a-InGaZnO4 containing one V_O (simulation cell of 168 atoms, sample ID 8) was studied in HSE06 (relaxed in HSE06) + transition-state theory with r²SCAN prefactors (remark: a learned potential made the glass; not checked against measurements; corrected for the glass's own relaxation; a lower path may be missing), where its log10 of the defect's diffusivity in cm²/s (at 100 °C, Fermi level at the conduction band minimum, with trapping at charge 0) equals -20.5, its log10 of the defect's diffusivity in cm²/s (at 200 °C, Fermi level at the conduction band minimum, with trapping at charge 0) equals -16.6, its log10 of the defect's diffusivity in cm²/s (at 300 °C, Fermi level at the conduction band minimum, with trapping at charge 0) equals -14.0 and its log10 of the defect's diffusivity in cm²/s (at 400 °C, Fermi level at the conduction band minimum, with trapping at charge 0) equals -12.1.